r2SCAN+rVV10 predicts that ordered Cs₀.₄Li₀.₆At in C2/m has a harmonic average of the effective mass of holes over crystal directions of 0.810 m_e.

WC gives Na₂InI₃ in Immm a harmonic average of the effective mass of holes over crystal directions of 0.466 m_e.

SCAN+rVV10 predicts that ordered SiSe₀.₅S₁.₅ in P2₁ has a harmonic average of the effective mass of holes over crystal directions of 1.832 m_e and a ΔH_mix relative to SiS₂ (P21/c) and SiSe₂ (P21/c) of 6.172 meV/atom.

optPBE-vdW gives LiThNTe in R3̄m a harmonic average of the effective mass of holes over crystal directions of 0.625 m_e, a Voigt–Reuss–Hill shear modulus of 37.67 GPa, an E_Hill of 94.93 GPa, a stiffness matrix element C11 of 119.5 GPa and a stiffness matrix element C12 of 50.74 GPa.

PBEsol predicts that RuAs₄ in P1̄ has a harmonic average of the effective mass of holes over crystal directions of 0.398 m_e, a Voigt–Reuss–Hill shear modulus of 73.87 GPa, an E_Hill of 184.3 GPa, an ω_max(Γ) of the simulation cell of 296.9 1/cm, a Poisson's ratio (Voigt–Reuss–Hill average) of 0.247 and a polycrystalline P-wave velocity of 5.562 km s⁻¹.

HSE06 gives Ga₂Al₂P₃N in P3m1 (remark: doubtful: the gap is so narrow that the bands may be inverted) a harmonic average of the effective mass of holes over crystal directions of 0.297 m_e.

r²SCAN gives ordered AlP₀.₆As₀.₄ in R3m a harmonic average of the effective mass of holes over crystal directions of 0.377 m_e.

rev-vdW-DF2 predicts that SiGeS2Se2 in Imma (remark: doubtful) has a harmonic average of the effective mass of holes over crystal directions of 1.081 m_e.

TASK gives CsLi₂LaI₆ in R3 (remark: doubtful) a harmonic average of the effective mass of holes over crystal directions of 1.720 m_e.

EV93 predicts that Hf₂PtSSe₅ in P3m1 has a harmonic average of the effective mass of holes over crystal directions of 1.114 m_e.

rVV10 gives NbIO₄F₂ in P1 a harmonic average of the effective mass of holes over crystal directions of 1.443 m_e, a Voigt–Reuss–Hill shear modulus of 25.41 GPa, an E_Hill of 58.39 GPa, an ω_max(Γ) of the simulation cell of 870.1 1/cm, a Poisson's ratio (Voigt–Reuss–Hill average) of 0.149 and a polycrystalline P-wave velocity of 3.715 km s⁻¹.

OFR2 predicts that ordered Mg₀.₄Cd₀.₄Hg₀.₂Te in Imm2 has a harmonic average of the effective mass of holes over crystal directions of 0.281 m_e.